Formula  Symmetry  System  Functional  Result
AgCuZn2  P4/mmm  (110) surface, 6.4 Å film  DFT-PBE  work function 4.44 eV
ordered TiSi0.5Ge0.5  P2/m  under +1.5% of biaxial strain in the (001) plane (on the ordered crystal's own axes)  DFT-PBEsol  lattice constant a 2.866 Å; lattice constant b 3.828 Å; lattice constant c 5.595 Å
fluorite-type cobalt disilicide  -  neutral Co_{i}, 24-atom cell  DFT-PBEsol  density of states within about 0.4 eV of the Fermi level 0.346 states/eV per atom
BaTl2  P63/mmc  (10-11) surface, 8.0 Å film  DFT-PBEsol  work function 3.19 eV
ordered Cs0.75Rb0.25Cl  Pm-3m  -  hybrid DFT (HSE06)  calculated band gap 6.08 eV
CuCrSe2 (copper chromium diselenide)  R3m  (11-20) surface, 7.4 Å film  DFT-PBEsol  mean distance to the nearest neighbour 2.365 Å; distance between the film's outermost nuclei 5.928 Å; shortest distance between two atoms 2.303 Å
NbMo3S5Se3  P3m1  neutral Se_{S} (site 3 of 5), 36-atom cell  DFT (LDA)  density of states within about 0.4 eV of the Fermi level 0.199 states/eV per atom
Ba2PbHfO6  P4/mmm  F_{O} (next to 1 Hf and 1 Pb), 1 in 24  r²SCAN+rVV10  calculated gap between filled and empty levels 0.000 eV